With ωB97M-V//r²SCAN+rVV10, we obtain for the reaction O-H* + WF6 → O-WF5* + HF at a full inhibitor layer of acetic acid (bound by AcOH + OH* → C2H3O2* + H2O; 3.4 per nm²), less one molecule per cell, on a-SiO$_{2}$ with an OH site density of 4.1 sites/nm² (1.45 nm² cell) (remark: not checked against measurements; one patch of a glass that a learned potential made; the slab has a lower form) an energy of the transition state with respect to the separated reactants of 0.51 eV, an activation barrier relative to the adsorbed state of 0.89 eV, an inhibitor-induced shift in transition-state energy (inhibited minus uninhibited surface, each at its best site) of 0.41 eV, a ΔE$_{rxn}$ (separated reactants → adsorbed products) of -0.47 eV and a reaction energy from the separated reactants to the separated products of -0.06 eV.